DFT results

compound; space group; system; functional; result
GaAlP2; P-4m2; -2.25% uniaxial strain along [110], other dimensions held; GGA-PBE; "average nearest-neighbour interatomic distance 2.366 angstrom; shortest Al–neighbor distance in the first coordination shell 2.364 angstrom; maximum distance from Al to its first-shell neighbors 2.364 angstrom"
PdNiGe; P3m1; -; r²SCAN; electronic DOS in a window of about ±0.2 eV centered on the Fermi energy 0.493 states/eV per atom
VBiN2F2; Cmmm; -; GGA-PBEsol; total magnetic moment per atom 0.2 μ_B/atom
PtSnZr2Se8; -; nanosheet, -0.8% uniaxial strain along a shortest lattice vector; GFN1-xTB (tight binding); "strain energy 0.340 meV per atom; in-plane uniaxial stress (+ tensile, − compressive) -0.311 N/m"
TiHfGe2; Amm2; -; PET-OMAD-S (machine-learned potential); average volume per atom 17 Å3/atom
tetragonal RhTi; -; +3.6% biaxial strain in the (001) plane; SevenNet-0 (machine-learned potential); "strain energy 3.754 meV per atom; average in-plane normal stress (+ tensile, − compressive) 0.722 GPa"
LaCeH6; R-3m; +3% biaxial strain in the (11-20) plane; GGA-PBE; "electron spin polarization in an energy window around E_F 98.95 %; largest local magnetic moment (spin contribution) 0.951 μ_B; strain energy 9.715 meV per atom; average in-plane normal stress (+ tensile, − compressive) 5.044 GPa"
Rb2GeS3; C2/m; +1.5% biaxial strain in the (001) plane; GGA-PBEsol; "strain energy 0.781 meV per atom; average in-plane normal stress (+ tensile, − compressive) 0.456 GPa"